DFT results

Within diffusion Monte Carlo on cohesion (with LDA's fixed nodes, against r²SCAN), orthorhombic CaLi2C4 (Pnma, #62) is found to have a cohesive energy correction ΔE_coh from diffusion quantum Monte Carlo of -0.01 eV atom⁻¹.

hollandite Cr4KO8 (double counting: following, bands: r2scan, kelvin: 600) was studied in r²SCAN+DMFT at 600 K, paramagnetic, where its paramagnetic DMFT band gap equals 0.0 eV, its DMFT persistent local moment equals 2.15 μB and its instantaneous on-site magnetic moment m_inst (DMFT) equals 2.49 μB.

orthorhombic Nb11B2N5 (Pmn2_1, #31) was studied in DFT (PBEsol), where its K0 equals 271 GPa.

Within hybrid DFT (HSE06), monoclinic SbB2O3F3 (P2_1, #4) is found to have a calculated minimum direct energy gap of 6.75 eV.

Within r²SCANh, trigonal UBi2O6 (P-3m1, #164) is found to have a heat of formation of -2.2 eV atom⁻¹.

Within r²SCAN+rVV10, monoclinic RuSnPd2Te6 (P2_1/c, #14) is found to have a heat of formation of -0.3 eV atom⁻¹.

The (10-10) surface of Zr2Nb5WFe11 (P-6m2) was studied in DFT (r2SCAN), where its surface energy γ equals 2.6 J m-2.

Within r²SCAN+rVV10, Tl2Sb4S (P-3m1) is found to have a shear modulus μ of 13 GPa and an E-modulus of 34 GPa.

Within r²SCAN+U, orthorhombic TiGa3O6 (Cmcm, #63) is found to have a volume per atom of 13 Å³ per atom.

tetragonal Al8Mn4Nb (I4/mmm, #139) (double counting: fixed, bands: pbesol, kelvin: 600) was studied in PBEsol+DMFT at 600 K with a fixed double counting, where its magnetic-ion contribution to the states at the poorer edge of the DMFT gap (0 if there is no gap or a wide band sets it) equals 0.00 %.

The (10-10) surface of Hf3O (R-3c) was studied in DFT (r2SCAN), where its E_vac − EF equals 3.2 eV.

Within DFT (r2SCAN), Fe3Co4 (R3) is found to have a largest atomic magnetic moment of 2.87 μB, a μ_0M_s of 2.27 T, a magnitude of the spin polarization at the Fermi level of 66 % and a FM stabilisation energy against the most favourable competing order of 204 meV per magnetic atom.

Within DFT (r2SCAN), monoclinic SnBi2CaO8 (C2/m, #12) is found to have a heat of formation of -1.5 eV atom⁻¹.

monoclinic RuInO4 (P2_1/c, #14) was studied in DFT (r2SCAN), where its spin-spiral stabilization energy relative to the most stable collinear configuration equals 0.0 meV per magnetic atom, its share of the cost of twisting the spins removed by exchange frustration equals 40 %, its deviation from collinearity of the nearest mutually rotated spins in the spin spiral equals 0.00 deg and its spin-spiral rotation angle per unit length equals 0 ° per nm.

Within r²SCAN+DMFT at 600 K, rhombohedral Ni4BiO8 (R-3m, #166) is found to have a magnetic-ion contribution to the states at the poorer edge of the DMFT gap (0 if there is no gap or a wide band sets it) of 0.00 %.

The (213) surface of FeCoIr2 (I-4m2) was studied in DFT (r2SCAN), where its surface energy γ equals 2.4 J m-2.

NbNiSi (Pnma) was studied in DFT (r2SCAN), where its ρ equals 7.43 g/cm³, its formation energy ΔEcp relative to the most competing phases equals -47 meV per atom, its cohesive energy per atom equals 6.01 eV atom⁻¹ and its electronic density of states at the Fermi level N(EF) equals 0.61 per eV per atom.

Within r²SCAN+U, monoclinic Ni9Li36Ge2O31 (C2, #5) (remark: the magnetic order is undecided) is found to have a magnetic moment of 0.1 μ_B/atom.

Within r²SCAN+rVV10, tetragonal Mn2Zn5Ba2As2Te4Se2 (P-4m2, #115) is found to have a shear modulus μ of 25 GPa and an E-modulus of 64 GPa.

Ba2ZrPoO6 (Fm-3m) was studied in DFT (r2SCAN), where its calculated E_gap equals 3.3 eV.

CaCu3SnTc3O12 (P21/m) was studied in r²SCAN+U, where its heat of formation equals -1.7 eV atom⁻¹.

monoclinic CrGaCuO4 (C2/c, #15) was studied in r²SCAN+U, where its largest atomic magnetic moment equals 2.41 μB, its μ_0M_s equals 0.33 T and its FM stabilisation energy against the most favourable competing order equals -66 meV per magnetic atom.

tetragonal SnNbCo2(213) (I4/mmm, #139) was studied in DFT (PBEsol), where its surface energy γ equals 1.8 J m-2.

trigonal HfY2H7 (P-3m1, #164) was studied in DFT (r2SCAN), where its shear modulus μ equals 49 GPa and its E-modulus equals 128 GPa.